r2SCAN predicts that SrCuCrSe3 [P2_1/m] has a ratio of bulk modulus to shear modulus of 1.80, a longitudinal acoustic velocity of 4.17 km/s, a transverse elastic wave velocity v_t of 2.36 km/s, a v_m of 2.62 km/s, a T_D of 279 K and a glass limit of κ_lat of 0.63 W/m-K.
r2SCAN gives Y4SiPS2 [P2/m] (remark: metallic, and in good metals electrons carry most of the heat) a ratio of bulk modulus to shear modulus of 1.45, a longitudinal acoustic velocity of 6.09 km/s, a transverse elastic wave velocity v_t of 3.65 km/s, a v_m of 4.04 km/s, a T_D of 424 K and a glass limit of κ_lat of 0.93 W/m-K.
r2SCAN gives ScHfInAl [P4mm] (remark: metallic, and in good metals electrons carry most of the heat) a ratio of bulk modulus to shear modulus of 1.79, a longitudinal acoustic velocity of 4.63 km/s, a transverse elastic wave velocity v_t of 2.62 km/s, a v_m of 2.91 km/s, a T_D of 318 K and a glass limit of κ_lat of 0.74 W/m-K.
r2SCAN predicts that HfRh4Al3 [R-3m] (remark: metallic, and in good metals electrons carry most of the heat) has a ratio of bulk modulus to shear modulus of 4.29, a longitudinal acoustic velocity of 5.27 km/s, a transverse elastic wave velocity v_t of 2.22 km/s, a v_m of 2.51 km/s, a T_D of 308 K and a glass limit of κ_lat of 0.92 W/m-K.